* Sr6Nb2O11 (space group P1): DFT (r2SCAN) formation enthalpy -3.1 eV/atom
* K₂PdSe₂ (space group Immm): DFT (r2SCAN) formation enthalpy -1.1 eV/atom